r2SCAN meta-GGA predicts that the 12 O atoms (those within 4 Å of the defect) at an O vacancy holding one H (charge -1; as H on metal; the missing O was bonded to 1 Ga and 3 Zn; nearest metals Zn at 1.7 Å, Ga at 1.8 Å, Zn at 2.1 Å, Zn at 2.1 Å and Ga at 3.4 Å) in amorphous In-Ga-Zn oxide (In:Ga:Zn = 1:3:6) (remark: not checked against measurements; a learned potential made the glass; it may ionize in a larger cell; metals trap two of the electrons, and in HSE06 such forms are almost never as stable as charge +1; without the cell's charged background, about 0.2 eV higher per unit of positive charge) has a site-averaged initial-state O 1s CLBE shift relative to the same sites without the defect of -0.11 eV.
r2SCAN meta-GGA predicts that the 11 non-hydroxyl O atoms (those within 4 Å of the defect) at interstitial H (charge +1; as a hydroxyl; nearest metals Zn at 2.4 Å, Zn at 2.4 Å, Zn at 2.5 Å, In at 2.7 Å and Zn at 2.8 Å) in amorphous mixed oxide of indium, gallium and zinc in the atomic proportions 1:1:2 (remark: not checked against measurements; a learned potential made the glass; includes a lasting rearrangement of the glass; without the cell's charged background, about 0.2 eV higher per unit of positive charge) has a site-averaged initial-state O 1s CLBE shift relative to the same sites without the defect of -0.04 eV.
PBEsol on HSE06 geometries gives the model's 4 O atoms bonded to three Hf and one Zn in the amorphous HfO2 in a stack of amorphous HfO<sub>2</sub>/amorphous In<sub>3</sub>GaZn<sub>2</sub>O<sub>8</sub> heterostructure (remark: atoms' shifts narrowly missed their lab check; one small model of the interface) an average O 1s binding-energy shift in the initial-state approximation, referenced to the mean of the oxygen atoms inside the amorphous HfO<sub>2</sub> of 0.18 eV, a minimum initial-state O 1s core-level shift relative to the mean line inside the amorphous HfO<sub>2</sub> of 0.05 eV and a max initial-state ΔE<sub>B</sub>(O 1s) relative to the average E<sub>B</sub> inside the amorphous HfO<sub>2</sub> of 0.32 eV.
r2SCAN meta-GGA gives the 11 O atoms (those within 4 Å of the defect) at an O vacancy holding one H (charge +1; as H on metal; the missing O was bonded to 4 In; nearest metals In at 2.1 Å, In at 2.3 Å, In at 2.3 Å, In at 2.5 Å and In at 3.1 Å) in amorphous In-Ga-Zn oxide (In:Ga:Zn = 3:1:1) (remark: not checked against measurements; a learned potential made the glass; without the cell's charged background, about 0.2 eV higher per unit of positive charge) a site-averaged initial-state O 1s CLBE shift relative to the same sites without the defect of 0.05 eV.